First-principles data

* an isolated pair of neutral Hf and Hg atoms, lowest electronic state found: scalar-relativistic r²SCAN HOMO level at 0.45 Å separation -3.70 eV, HOMO level at 0.5 Å separation -3.55 eV, HOMO level at 0.6 Å separation -3.61 eV, HOMO level at 0.7 Å separation -3.81 eV, HOMO level at 0.8 Å separation -4.30 eV, HOMO level at 0.9 Å separation -3.98 eV